Task: estimate the the Boltzmann equation for a metal (on r2SCAN's electron-phonon coupling, with PBEsol's spin-orbit correction) result for orthorhombic Hf3ZrB6 (Amm2, no. 38) (spin-orbit: if heavy).
Answer: resistivity due to phonon scattering at 300 K, calculated with the r2SCAN functional and any correction for spin-orbit interaction 15.19 uOhm cm, minimum eigenvalue of the electron-phonon resistivity tensor ρe-ph at 300 K 11.56 uOhm cm, ratio of the resistivity along the least conductive direction to that along the most conductive 1.62, r2SCAN electron mean free path at 300 K, including any spin-orbit correction 12.8 nm, τ_Drude (300 K, r2SCAN, SOC-corrected where applicable) 18.8 fs and line resistivity at 8 nm linewidth and 300 K (square cross-section, r2SCAN with any spin-orbit coupling correction) 21.7 uOhm cm

Q: What does phonons alone in r2SCAN, at 300 K give for tetragonal YSc4N4 (I4/m, no. 87) (spin-orbit: if heavy)?
A: The resistivity due to phonon scattering at 300 K, calculated with the r2SCAN functional and any correction for spin-orbit interaction is 27.80 uOhm cm and the r2SCAN electron mean free path at 300 K, including any spin-orbit correction is 10.4 nm.

Task: estimate the phonons alone in r2SCAN, at 300 K result for tetragonal Cu3Al (I4/mmm, no. 139) (spin-orbit: if heavy).
Answer: resistivity due to phonon scattering at 300 K, calculated with the r2SCAN functional and any correction for spin-orbit interaction 4.31 uOhm cm and r2SCAN electron mean free path at 300 K, including any spin-orbit correction 17.9 nm

Q: What does phonons alone in r2SCAN, at 300 K give for rhombohedral Zr2CN (R-3m, no. 166) (spin-orbit: if heavy)?
A: The resistivity due to phonon scattering at 300 K, calculated with the r2SCAN functional and any correction for spin-orbit interaction is 12.76 uOhm cm and the r2SCAN electron mean free path at 300 K, including any spin-orbit correction is 8.7 nm.

Q: What does phonons alone in r2SCAN, at 300 K give for orthorhombic Y3GeSe2 (Immm, no. 71) (spin-orbit: if heavy)?
A: The resistivity due to phonon scattering at 300 K, calculated with the r2SCAN functional and any correction for spin-orbit interaction is 20.01 uOhm cm and the r2SCAN electron mean free path at 300 K, including any spin-orbit correction is 11.6 nm.

Task: estimate the phonons alone in r2SCAN, at 300 K result for rhombohedral Ca4Sc3N5 (R-3m, no. 166) (spin-orbit: if heavy).
Answer: resistivity due to phonon scattering at 300 K, calculated with the r2SCAN functional and any correction for spin-orbit interaction 6.07 uOhm cm and r2SCAN electron mean free path at 300 K, including any spin-orbit correction 82.0 nm

Q: What does phonons alone in r2SCAN, at 300 K give for tetragonal Zr2N (P4_2/mnm, no. 136) (spin-orbit: if heavy)?
A: The resistivity due to phonon scattering at 300 K, calculated with the r2SCAN functional and any correction for spin-orbit interaction is 27.51 uOhm cm and the r2SCAN electron mean free path at 300 K, including any spin-orbit correction is 5.8 nm.

Task: estimate the phonons alone in r2SCAN, at 300 K result for Y2ScCu15 (P6/mmm) (spin-orbit: if heavy).
Answer: resistivity due to phonon scattering at 300 K, calculated with the r2SCAN functional and any correction for spin-orbit interaction 11.34 uOhm cm and r2SCAN electron mean free path at 300 K, including any spin-orbit correction 9.4 nm